{"compound": "CaCr2S4", "space_group": "P2/m, no. 10", "system": "all spins aligned parallel", "method": "TASK", "magnetic moment [μ_B/atom]": 0.9}
{"compound": "Cs2CrF4", "space_group": "I4/mmm, no. 139", "method": "PBEsol", "remark": "not the ground state", "magnetic moment [μ_B/atom]": 0.0}
{"compound": "Sr3NiN2O", "space_group": "P4/mmm, no. 123", "method": "EV93", "magnetic moment [μ_B/atom]": 0.0}
{"compound": "Sr2Fe2OSe2F2", "space_group": "I4/mmm, no. 139", "system": "FM ordering", "method": "HSE06", "magnetic moment [μ_B/atom]": 0.9}
{"compound": "La2VNiO6", "space_group": "R-3", "system": "+0.5% biaxial strain in the (0001) plane", "method": "PBEsol", "remark": "not the ground state", "magnetic moment [μ_B/atom]": 0.2}
{"compound": "TiCrSb", "space_group": "Pnma", "method": "AM05", "magnetic moment [μ_B/atom]": 0.0}
{"compound": "Fe2Cr3S8", "space_group": "R3m, no. 160", "method": "LAK", "magnetic moment [μ_B/atom]": 0.3}
{"compound": "VPd3", "space_group": "Pm-3m, no. 221", "system": "biaxially strained by -0.5% in the (001) plane", "method": "WC", "magnetic moment [μ_B/atom]": 0.3}